First-principles data

Co(cyclo[CCHCHCHCH]) adsorbed on Co/Si-terminated CoSi2(110) by RPBE//rev-vdW-DF2 (remark: the same calculation in rev-vdW-DF2 missed its lab check) -> formation energy with Co(s), CH$_4$(g) and H$_2$(g) as reference states 6.02 eV
H$_2$ on (010)-oriented ScSi with a mixed Sc/Si terminating layer (crystal axes chosen so that c < a < b) by rev-vdW-DF2 (remark: this method missed its lab check) -> E$_{ads}$ (negative if bound) -0.22 eV
In- and Nb-codoped o-ZrO$_2$ (Pca2₁), In at 6.25% and Nb at 6.25% of the cation sublattice, unstressed, disorder represented by a single Zr$_{28}$In$_2$Nb$_2$O$_{64}$ quasirandom cell by DFT (PBEsol) (remark: not checked against measurements) -> Hill bulk modulus, B$_H$ 198 GPa, shear modulus (Voigt–Reuss–Hill average) 99 GPa
monoclinic HfO2 (space group P21/c), N on O's site next to interstitial H, in its lowest form at each charge by r2SCAN meta-GGA (remark: not checked against measurements) -> ΔV$_{rel}$ (q = +2, E$_F$ = E$_V$) 2.7 Å^3, trace of the relaxation volume tensor for q = +2, E$_F$ at the CBM 4.4 Å^3, rate of change of the formation energy with equibiaxial tensile strain in (001), charge +2, Fermi level at the top of the valence band -39 meV/%, linear coefficient of E$_f$(ε) for uniaxial stress in the [100] direction, ε > 0 in tension, charge state +2, ε$_F$ at the VBM 26 meV/%